AuCuSb (No. 25), (010)-oriented surface, film thickness 6.3 Å; DFT (r2SCAN); theoretical E_gap 0.0 eV
Al4AsB4N4P3 (No. 187); r2SCAN+rVV10 (remark: doubtful: the gap is so narrow that the bands may be inverted); m_e* 0.11 m₀
CuSbPCl (P3m1), sheet, 1 layer; HSEsol (remark: doubtful); valence band maximum below the vacuum level 7.1 eV
AlAsGa2P2 (No. 156), (11-20)-oriented surface, film thickness 4.0 Å; PBEsol+D3; valence band maximum below the vacuum level 5.6 eV
BiSeTeTl (No. 160); DFT (PBEsol); a-axis length 4.366 Å; unit-cell edge length c 22.97 Å
Pb4S5Sn (No. 139), Bi-on-Pb substitution (site 2 of 2), dopant: Bi, 12.5%; DFT (LDA); theoretical gap between the highest occupied and lowest unoccupied levels 0.000 eV
Pt5Pd3 (P2/m); rev-vdW-DF2 (remark: doubtful); mean density of states in a window of roughly ±0.4 eV centred on E_F 1.470 states/eV per atom
TaNb5N6 (P-62m), (10-10) surface, 4.4 Å film; RPBE; work function φ 3.2 eV
As6Ga5In (No. 156), Ge-on-Ga substitution (site 2 of 5), 1-in-20 replacement; revPBE+D3(BJ) (remark: doubtful); total magnetic moment per cell 0.314 μ_B; largest local spin magnetic moment μ_spin 0.062 μ_B
B2 AlIr, (110)-oriented surface, film thickness 12.7 Å; SevenNet-0 (machine-learned potential); surface energy γ 1.7 J/m^2
CNb (No. 216), (110)-oriented surface, film thickness 5.1 Å; DFT (LDA); mean density of states in a window of roughly ±0.2 eV centred on E_F 0.570 states/eV per atom
AsBGaSb (No. 160), neutral As-site vacancy, 28-atom supercell; DFT (PBEsol) (remark: doubtful); total magnetic moment per cell 0.481 μ_B; largest local spin magnetic moment μ_spin 0.062 μ_B
MoNbSi6W (No. 42), neutral Si-site vacancy (next to 1 Mo, 3 Nb, 5 Si and 1 W), 27-site supercell, all Δμ = 0 relative to the elemental phases; DFT (PBE) (remark: doubtful: it includes the strain energy of another functional's geometry); defect formation energy 2.9 eV
CdHg5S5Se (No. 156), Bi-on-S substitution (site 2 of 5), dopant: Bi, 20%; DFT (PBEsol); a-axis length 4.187 Å; unit-cell edge length c 21.72 Å; ⟨d⟩ from the doped site to its 4 NNs 2.894 Å; change in cell volume per atom 5.754 %
IrNi3Si4 (No. 6); DFT (PBE); E_f -0.6 eV/atom
In2SeTe (No. 160); PBE+D3; theoretical largest energy gap near the Fermi level 0.278 eV; theoretical gap between the highest occupied and lowest unoccupied levels 0.278 eV
NV (No. 186), (11-20)-oriented surface, film thickness 4.5 Å; BLYP; surface energy γ 1.1 J/m^2
GaPRu2 (No. 4), (100)-oriented surface, film thickness 9.4 Å; PET-OMat-S (machine-learned potential); surface energy γ 1.8 J/m^2
Ag4InY (No. 216), neutral antisite Ag on the Y sublattice, 24-atom supercell; DFT (LDA); mean density of states in a window of roughly ±0.4 eV centred on E_F 0.332 states/eV per atom
wurtzite AsIn, (11-20)-oriented surface, film thickness 8.6 Å; DFT (PBEsol); valence band maximum below the vacuum level 5.1 eV; vs observed: AsIn (F-43m): ionisation energy = 5.31 eV (photothreshold)
O2W (No. 14); DFT (PBE); mean density of states in a window of roughly ±0.4 eV centred on E_F 0.233 states/eV per atom
IrCuAl2, (110) film, about 8 Å thick; WC; mean density of states in a window of roughly ±0.2 eV centred on E_F 0.423 states/eV per atom
Hf3S4Se2 (P-3m1), neutral Cu interstitial, 36-atom cell, from the pure elements; PET-OMat-S+D3(BJ) (machine-learned potential); defect formation energy 0.3 eV
GaInSeTe, nanosheet; DFT (r2SCAN); average in-plane Young's modulus of the sheet 53.70 N/m
Al3As5GaIn2Sb (No. 8); HSE06@PBE; theoretical E_gap 1.2 eV
fcc Th, (110)-oriented surface, film thickness 7.0 Å; DFT (PBEsol); work function φ 3.3 eV; vs observed: Th (Fm-3m): work function = 3.35 eV (outgassed surface, thermionic emission)
Al12Nb (No. 204), (001)-oriented surface, film thickness 11.4 Å; optB88-vdW; work function φ 4.4 eV
tetragonal AgGaS2, (110)-oriented surface, film thickness 4.0 Å; PET-OMat-S+D3(BJ) (machine-learned potential); surface energy γ 0.5 J/m^2
GeO4Zr, slab cut parallel to the (001) plane, t ≈ 11 Å, outermost O atoms replaced with S; DFT (PBEsol); EA 5.0 eV
CsRb3H4 (Pm-3m), neutral Rb vacancy, 32-atom cell; DFT (PBEsol); mean radial displacement of the defect's first coordination shell (positive outward) 0.248 Å; max. displacement of host atoms 0.262 Å
Nb2Ru9Ta (No. 123); WC; mean density of states in a window of roughly ±0.4 eV centred on E_F 1.139 states/eV per atom
B1 CV, (001)-oriented surface, film thickness 10.4 Å; DFT (PBE); work function φ 4.3 eV; vs observed: CV (Fm-3m): work function = 3.85 eV (298 K)